First-principles data

SrPd4O8 (space group R-3m, rhombohedral), -1.5% (0001) biaxial strain
functional: PET-MAD-S 1.6 (machine-learned potential)
V/N: 14.4 Å^3/atom

CoAg3Cu4 (space group Pmm2, orthorhombic)
functional: PET-OMat-S (machine-learned potential)
G_Hill: 30.60 GPa
VRH Young's modulus: 84.32 GPa
Poisson's ratio (Voigt–Reuss–Hill average): 0.378
isotropic aggregate VP: 4.067 km s⁻¹
aggregate shear-wave velocity VS: 1.801 km s⁻¹
elastic Debye temperature θD: 251.0 K

C4Se6 (space group P21/c, monoclinic)
functional: r2SCAN+D3(BJ)
theoretical band gap: 1.30 eV

YFeC2 (space group Amm2, orthorhombic)
functional: LDA+U
total magnetic moment per atom: 0.09 μB per atom

Sc3CoPt2 (space group P4/mmm), -1.5% biaxial strain in the (001) plane
functional: LDA
density of states N(E) averaged over approximately EF ± 0.2 eV: 0.628 states/eV per atom

C4F6 (space group R-3m), +2% biaxial strain in the (0001) plane
functional: r2SCAN+D3(BJ)
V/N: 14.2 Å^3/atom

rhombohedral LaCuO3, +2% axial strain along [11-20] at fixed cross-section
functional: GGA-PBEsol
reflectance (589 nm): 43.37 %
optical constant n at 589 nm: 1.407
Im(ñ) at 589 nm: 2.036
optical constant n at 193 nm: 2.099
Im(ñ) at 193 nm: 0.650

Al5GaN5As (space group P1, triclinic)
functional: r2SCAN+D4+SOC
heat of formation: -1.11 eV per atom

TiWNiSi3 (space group Amm2, orthorhombic)
functional: r²SCAN
crystal density: 7.700 g/cm3
mean nearest-neighbor separation: 2.495 Å
lattice parameter a: 3.427 Å
b lattice parameter: 3.527 Å
c: 13.37 Å
average distance from the W site to its 12 nearest neighbors: 2.804 Å

HfTiIr4Zn2 (space group I-4m2, tetragonal)
functional: GGA-PBEsol
heat of formation: -0.60 eV per atom

C17H15NS4 (space group P1, triclinic)
functional: HSE06+D3(BJ)
remark: doubtful: it includes the strain energy of another functional's geometry
heat of formation: 0.08 eV per atom

GeSi7 (space group R-3m, rhombohedral), (0001) plane strained biaxially by +2.4%, remaining dimensions unchanged
functional: LDA
density of states N(E) averaged over approximately EF ± 0.2 eV: 0.462 states/eV per atom
strain energy: 13.42 meV/atom
average in-plane normal stress (+ tensile, − compressive): 3.894 GPa

MgPbBi2 (space group P4/mmm)
functional: PET-OMat-S (machine-learned potential)
remark: without LO-TO splitting
highest phonon wavenumber at q = 0 (without LO–TO splitting): 135 1/cm

Sr4Pb3O10 (space group I4/mmm, tetragonal)
functional: r²SCAN
heat of formation: -2.00 eV per atom

CaMgTl2Al (space group I-4m2, tetragonal)
functional: GGA-PBEsol
density of states N(E) averaged over approximately EF ± 0.2 eV: 0.267 states/eV per atom

Hf2ZrTiN4 (space group Pmmm, orthorhombic)
functional: HSE
heat of formation: -1.78 eV per atom